{"compound": "TiCu2Pt", "space_group": "#123", "system": "at the lattice parameters of TiRu2Pt", "method": "DFT (PBEsol)", "electronic density of states near the Fermi level (within about 0.2 eV) [states/eV per atom]": 1.306, "⟨vF⟩ [10⁵ m/s]": 2.282, "spin polarization near the Fermi level [%]": 9.21, "largest single-site spin moment (m_max) [Bohr magnetons]": 0.356}
{"compound": "Pb2CGe", "space_group": "#160", "system": "under uniaxial strain of -0.75% in the [0001] direction", "method": "r2SCAN meta-GGA", "electronic density of states near the Fermi level (within about 0.2 eV) [states/eV per atom]": 0.213, "⟨vF⟩ [10⁵ m/s]": 5.735, "E_strained − E_unstrained [meV atom⁻¹]": 0.480, "longitudinal stress in uniaxial tension (+) or compression (−) [GPa]": -0.716}
{"compound": "NdCuPb", "space_group": "#194", "method": "LDA+U", "remark": "not the ground state", "electronic density of states near the Fermi level (within about 0.2 eV) [states/eV per atom]": 0.338, "spin polarization near the Fermi level [%]": 13.62, "largest single-site spin moment (m_max) [Bohr magnetons]": 3.055}
{"compound": "Ba2HgBi2", "space_group": "#72", "method": "DFT (PBEsol)", "electronic density of states near the Fermi level (within about 0.2 eV) [states/eV per atom]": 0.170}
{"compound": "Nb2CoAl3", "space_group": "Cmmm", "method": "DFT-LDA", "electronic density of states near the Fermi level (within about 0.2 eV) [states/eV per atom]": 0.726, "largest single-site spin moment (m_max) [Bohr magnetons]": 0.000, "spin polarization near the Fermi level [%]": -9.33}
{"compound": "LuCo", "space_group": "Cmcm", "method": "MVS", "electronic density of states near the Fermi level (within about 0.2 eV) [states/eV per atom]": 0.913, "⟨vF⟩ [10⁵ m/s]": 1.835}
{"compound": "Sc2AuGa3", "space_group": "#156", "system": "applied [0001]–[11-20] shear of +5.4%", "method": "WC", "electronic density of states near the Fermi level (within about 0.2 eV) [states/eV per atom]": 0.265}
{"compound": "La2Ni3MnSn4", "space_group": "#115", "method": "r2SCAN meta-GGA", "remark": "not the ground state", "electronic density of states near the Fermi level (within about 0.2 eV) [states/eV per atom]": 0.567, "spin polarization near the Fermi level [%]": -6.94, "largest single-site spin moment (m_max) [Bohr magnetons]": 4.063}